La2Pd5Ga4 (Fmmm) by r2SCAN -> permittivity at 633 nm (ε1) -3.8, permittivity at 633 nm (ε2) 13
Cu4AuBi (#216) by r2SCAN -> permittivity at 633 nm (ε1) -11, permittivity at 633 nm (ε2) 18
LaYB12 (#123) by r2SCAN -> permittivity at 633 nm (ε1) 1.9, permittivity at 633 nm (ε2) 1.2
Y4C2F (#74) by r2SCAN -> permittivity at 633 nm (ε1) 3.9, permittivity at 633 nm (ε2) 7.7
LaPt3Zn2 (#191) by r2SCAN -> permittivity at 633 nm (ε1) -2.3, permittivity at 633 nm (ε2) 18
ZrCo3B2 (R-3m) by r2SCAN -> permittivity at 633 nm (ε1) -2.3, permittivity at 633 nm (ε2) 27
CaPd2Ga2 (#129) by r2SCAN -> permittivity at 633 nm (ε1) -16, permittivity at 633 nm (ε2) 12
LiPtF6 (#148) by r2SCAN -> permittivity at 633 nm (ε1) 4.7, permittivity at 633 nm (ε2) 0.63